DFT results

Compound; Space group; System; Theory; Remark; Result
Si; Fd-3m; recoiling Si atom, bonded to 4 Si, 144-atom cell at 0 K, kicked along [-1 -0.48 0.9], 16° from pointing at a bonded neighbour, on a line that passes 0.7 Å from the Si atom 2.3 Å ahead, one trajectory after a recoil of 14.3 eV; r2SCAN molecular dynamics; -; "potential energy over the perfect crystal's (at 3.43 fs) 1.00 eV; potential energy over the perfect crystal's (at 5.83 fs) 3.18 eV; potential energy over the perfect crystal's (at 8.54 fs) 6.42 eV; potential energy over the perfect crystal's (at 12.15 fs) 7.38 eV; potential energy over the perfect crystal's (at 17.54 fs) 4.10 eV; potential energy over the perfect crystal's (at 25.16 fs) 4.71 eV"
HfO2; -; O PKA, baddeleyite structure, monoclinic angle β = 99°, a < b < c, 0 K, cell size 192 atoms, knock-on atom 4-coordinated by hafnium, initial kinetic energy 24.8 eV, directed about 3° from [010] and 48° from one of its outward bond vectors, recoil axis offset 0.4 Å from the oxygen atom 2.7 Å ahead, single simulation; r2SCAN molecular dynamics; may be off, as a trajectory didn't conserve energy well; "potential energy over the perfect crystal's (at 27.67 fs) 16.35 eV; potential energy over the perfect crystal's (at 41.95 fs) 13.78 eV; potential energy over the perfect crystal's (at 61.78 fs) 16.73 eV; potential energy over the perfect crystal's (at 95.37 fs) 15.84 eV; potential energy over the perfect crystal's (at 140.69 fs) 14.76 eV; potential energy over the perfect crystal's (at 208.19 fs) 13.59 eV"
SiC; P6_3mc; C PKA, 4H polytype, on one of the polytype's inequivalent sites, bonded to 4 Si, 192-atom cell at 0 K, kicked about 3° off [11-20], 36° from pointing at a bonded neighbour, on a line that passes 0.2 Å from the C atom 3.1 Å ahead, one trajectory after a recoil of 20.6 eV; r2SCAN molecular dynamics; -; "potential energy over the perfect crystal's (at 23.69 fs) 16.57 eV; potential energy over the perfect crystal's (at 37.62 fs) 15.91 eV; potential energy over the perfect crystal's (at 53.63 fs) 17.20 eV; potential energy over the perfect crystal's (at 82.13 fs) 15.41 eV; potential energy over the perfect crystal's (at 122.87 fs) 15.23 eV; potential energy over the perfect crystal's (at 180.45 fs) 14.90 eV"
AlN; P63mc; recoiling N atom, wurtzite structure, bonded to 4 Al, 192-atom cell at 0 K, kicked about 3° off [11-20], 38° from pointing at a bonded neighbour, on a line that passes 0.2 Å from the N atom 3.1 Å ahead, one trajectory after a recoil of 20.6 eV; r2SCAN; not checked against measurements; potential energy over the perfect crystal's (at the trajectory's highest frame) 17.00 eV
Si3N4; -; N PKA, β-Si3N4, site on a C3 axis, CN = 3 (Si), 182-atom cell, T = 0 K, E_PKA = 17.2 eV, initial velocity ≈3° from antiparallel to one PKA→neighbor bond, 58° from parallel to a PKA→neighbor bond, 92° from c, impact parameter b = 1.2 Å to N at 2.5 Å along the path, one MD run; RPBE on r2SCAN geometries; not checked against measurements; potential energy over the perfect crystal's (at the trajectory's highest frame) 13.59 eV
Al2O3; -; recoiling Al atom, corundum structure, bonded to 6 O, 190-atom cell at 0 K, kicked along [1 -0.12 -0.88 -0.05], 38° from pointing at a bonded neighbour, on a line that passes 0.8 Å from the Al atom 2.7 Å ahead, one trajectory after a recoil of 81 eV; PBEsol on r2SCAN geometries; not checked against measurements; potential energy over the perfect crystal's (at the trajectory's highest frame) 52.90 eV
MgO; Fm-3m; O PKA, individual trajectory, 184-atom cell, T = 0 K, struck atom bound to 6 Mg atoms and given 67.5 eV of kinetic energy, directed about 3° from [111] and 53° from the direction of a bonding partner, Mg atom 3.6 Å forward along the recoil axis at a lateral offset of 0.2 Å; r2SCAN molecular dynamics; -; "potential energy over the perfect crystal's (at 2.76 fs) 3.75 eV; potential energy over the perfect crystal's (at 3.96 fs) 6.95 eV; potential energy over the perfect crystal's (at 5.61 fs) 11.61 eV; potential energy over the perfect crystal's (at 8.2 fs) 18.35 eV; potential energy over the perfect crystal's (at 12.21 fs) 34.18 eV; potential energy over the perfect crystal's (at 18.66 fs) 21.55 eV"
SiGe; F-43m; Si PKA, 11.9 eV PKA bonded to 4 Ge, 144-atom supercell, 0 K, recoil along [0.27 -0.77 1], 48° from the direction to a bonded neighbor, impact parameter 1.0 Å relative to the Si atom 3.8 Å ahead, single trajectory; HSE06 on r2SCAN geometries; not checked against measurements; potential energy over the perfect crystal's (at the trajectory's highest frame) 10.30 eV